Formula	Symmetry	Functional	Remark	Formation energy [eV per atom]
monoclinic tantalum selenide TaSe2	C2/m, no. 12	r2SCAN meta-GGA	doubtful: it includes the strain energy of another functional's geometry	-0.90
tetragonal thallium copper titanium nitride TlCuTiN2	P-4m2, no. 115	BLYP	-	-0.47
tetragonal calcium indium silicide CaIn2Si2	P4mm, no. 99	PBE+D3	-	0.05
orthorhombic In4AsSb3	Amm2, no. 38	PET-OMAD-S (machine-learned potential)	-	-0.09
Li4Fe4PAs3	Amm2	MACE-MPA-0 (machine-learned potential)	-	-0.50
cubic cerium nickel zirconium oxide Ce2NiZrO6	Fm-3m, no. 225	r2SCAN meta-GGA	doubtful: it includes the strain energy of another functional's geometry	-2.99
tetragonal Ti-Fe compound TiFe3	P4/mmm, no. 123	GGA-PBE	doubtful	-0.20
rhombohedral HgCdSeTe	R3m, no. 160	AM05	-	-0.33
cubic palladium antimonide PdSb	Fm-3m, no. 225	LAK	-	-0.14
tetragonal Sr-Ni-Sn compound SrNi4Sn2	I4/mcm, no. 140	GGA-PBE	-	-0.31
TiSiP2I2	Pm	rev-vdW-DF2	-	-0.43
orthorhombic scandium gallium aluminum nitride Sc2GaAl2N5	Imm2, no. 44	GGA-PBE	doubtful: it includes the strain energy of another functional's geometry	-1.22